Computed values

When Hf4CuSi [P4/mcc] is calculated with r2SCAN+D3(BJ), the density of states within about 0.4 eV of the Fermi level is 0.884 states/eV per atom.
When a neutral H interstitial in Au8Ag3In2 [Cmmm] (26-atom cell) is calculated with DFT-r2SCAN, the largest shift of a host atom is 0.124 Å.
We ran DFT-PBEsol on Rh6CoNiAl8 [I4/mmm] and found that its formation energy is -0.97 eV/atom.
We ran DFT-PBEsol on Zr4ZnSb [P4/mcc] and found that its density of states within about 0.4 eV of the Fermi level is 0.892 states/eV per atom, its shear modulus (Hill average) is 60.22 GPa, its Young's modulus (Hill average) is 153.4 GPa, its elastic constant C11 is 170.8 GPa, its elastic constant C12 is 79.67 GPa and its elastic constant C13 is 81.27 GPa.
We ran DFT-HSE06 on a P atom occupying an O lattice site (4-fold site) in LiScSi2O6 clinopyroxene [C2/c] (1/24 substitution) and found that its lattice constant a is 10.05 Å, its lattice constant b is 9.009 Å, its lattice constant c is 5.380 Å, its mean distance from the doped site to its nearest neighbour is 2.129 Å and its change in volume per atom is 3.496 %.
We ran r2SCAN+D3(BJ) on a neutral Hf monovacancy in HfBr2I2 [P2/c] (30-atom supercell) and found that its calculated widest gap near the Fermi level is 1.115 eV and its calculated gap between filled and empty levels is 1.115 eV.
We ran PET-MAD-S 1.6 (machine-learned potential) on a Zn atom occupying an In lattice site (site 1 of 3) in AuInBi [P3m1] (1/12 substitution) and found that its substitution energy is 0.19 eV.
When polar orthorhombic ZrO2 is calculated with DD-RSH-CAM, the calculated widest gap near the Fermi level is 6.576 eV and the calculated gap between filled and empty levels is 6.576 eV. Measurements on ZrO2 (phase not stated) find a band gap of 5.8 eV.
We ran DFT-PBEsol on Mg2FeGa3 [Cmcm] and found that its longitudinal speed of sound in a polycrystal is 5.224 km/s, its transverse speed of sound in a polycrystal is 3.016 km/s and its elastic Debye temperature is 398.2 K.
We ran MVS on CsInBiH(11-20) surface [P3m1] (4.8 Å thick film) and found that its electron affinity is 2.26 eV.
When a Bi atom occupying an As lattice site in As2Te3 [P-1] (1/18 substitution) is calculated with r2SCAN+D3(BJ), the calculated widest gap near the Fermi level is 0.315 eV and the calculated gap between filled and empty levels is 0.315 eV. When undoped As2Te3 (monoclinic, C2/m) is measured, the band gap is 1.0 eV (0 K).
When Nb2Mo2O11 [R-3m] is calculated with HSE12 (remark: doubtful), the hole mass (harmonic mean over directions) is 2.035 m_e.